First-principles data

Within ωB97M-V/SMD//B3LYP-D4, the first transition state for cleavage of the Si-N bond in the silicon nitride cluster model Si(OH)3-NHSi(OH)3 by aqueous H2PO4⁻ (3 further explicit waters, etchant at 1 mol/L, associative path; at this point: Si-O forms) is found to have a Si-N Wiberg bond order (bond to the leaving group) of 0.54, an intrinsic atomic orbital charge on the central Si of 1.88 e, an intrinsic atomic orbital charge on the leaving N of -0.99 e and a Si-O Wiberg bond order (forming bond) of 0.22. Within ωB97M-V/SMD//B3LYP-D4, the third intermediate in breaking the Si-N bond of the SiCN model cluster SiF3-NHCH3 with HF2⁻ ions in water (3 further explicit waters, etchant at 1 mol/L, associative path; at this point: adduct) is found to have a Si-N Wiberg bond order (bond to the leaving group) of 0.43, an intrinsic atomic orbital charge on the central Si of 1.99 e and an intrinsic atomic orbital charge on the leaving N of -0.61 e. Within ωB97M-V/SMD//B3LYP-D4, the second transition state in the aqueous cleavage of the Si-N bond of Si(CH3)(NH2)2-NHSiH3 (a cluster model of SiCN) by F⁻ with NH4⁺ (3 further explicit waters, etchant at 1 mol/L, its parts already together, associative path; at this point: 2 H transfers) is found to have a Si-N Wiberg bond order (bond to the leaving group) of 0.76, an intrinsic atomic orbital charge on the central Si of 1.68 e and an intrinsic atomic orbital charge on the leaving N of -1.17 e. the second transition state in the aqueous cleavage of the Si-N bond of Si(CH2SiH3)(OH)2-NHSiH3 (a cluster model of SiCN) by HO2⁻ (keeping its O-O bond) (3 further explicit waters, etchant at 1 mol/L, associative path; at this point: H transfer) was studied in ωB97M-V/SMD//B3LYP-D4, where its Si-N Wiberg bond order (bond to the leaving group) equals 0.47, its intrinsic atomic orbital charge on the central Si equals 1.72 e and its intrinsic atomic orbital charge on the leaving N equals -1.06 e. the fourth transition state in the aqueous cleavage of the Si-N bond of SiF3-NHSiH3 (a cluster model of silicon nitride) by F⁻ (4 further explicit waters, etchant at 1 mol/L, associative path; at this point: Si-N breaks) was studied in ωB97M-V/SMD//B3LYP-D4, where its Si-N Wiberg bond order (bond to the leaving group) equals 0.06, its intrinsic atomic orbital charge on the central Si equals 2.02 e and its intrinsic atomic orbital charge on the leaving N equals -1.01 e. Within ωB97M-V/SMD//B3LYP-D4, the second intermediate in the aqueous cleavage of the Si-N bond of Si(SiH3)(NH2)2-NHSiH3 (a cluster model of silicon-rich nitride) by HF with H3O⁺ (3 further explicit waters, etchant at 1 mol/L, its parts already together, associative path; at this point: adduct) is found to have a Si-N Wiberg bond order (bond to the leaving group) of 0.79 and a Si-O Wiberg bond order (new bond) of 0.72. the first transition state in the aqueous cleavage of the Si-N bond of Si(OH)3-NHSiH3 (a cluster model of silicon nitride) by OH⁻ (4 further explicit waters, etchant at 1 mol/L, associative path; at this point: Si-O forms and H transfer) was studied in ωB97M-V/SMD//B3LYP-D4, where its Si-N Wiberg bond order (bond to the leaving group) equals 0.72, its intrinsic atomic orbital charge on the central Si equals 1.86 e, its intrinsic atomic orbital charge on the leaving N equals -1.19 e and its Si-O Wiberg bond order (forming bond) equals 0.19. the first intermediate in the aqueous cleavage of the Si-N bond of Si(OSiH3)2(NH2)-NHSiH3 (a cluster model of silicon oxynitride) by H2PO4⁻ (3 further explicit waters, etchant at 1 mol/L, associative path; at this point: adduct) was studied in ωB97M-V/SMD//B3LYP-D4, where its Si-N Wiberg bond order (bond to the leaving group) equals 0.77, its intrinsic atomic orbital charge on the central Si equals 1.79 e and its intrinsic atomic orbital charge on the leaving N equals -1.16 e.